Simulation summary

β-Sn (100) (I4₁/amd, #141) (t_film = 11.6 Å) was studied in LDA, where its average nearest-neighbor distance equals 2.935 Å, its z_max − z_min of the slab's atomic positions equals 8.681 Å and its minimum nearest-neighbour distance equals 2.935 Å. A neutral O interstitial in β-Si3N4 (P63/m) (28-atom cell, Si-rich) was studied in LDA (remark: doubtful: it includes the strain energy of another functional's geometry), where its defect formation energy equals 1.6 eV.